* Ca$_2$BeWN$_4$ [C2, no. 5]: r²SCAN+rVV10 total magnetic moment per atom 0.00 μ_B/atom